Crystal & Symmetry & Theory & Calculated direct gap E_g^dir [eV] & Calculated band gap with SOC [eV] \\
\hline
AgZn2GaS4 & I-42m, #121 & hybrid DFT (HSE06) & 2.72 & 2.72 \\
zinc aluminum telluride & I-4, #82 & hybrid DFT (HSE06) & 2.57 & 2.15 \\